When NiCuGaAl (F-43m) is calculated with N12, the volume per atom is 12.2 Å^3/atom.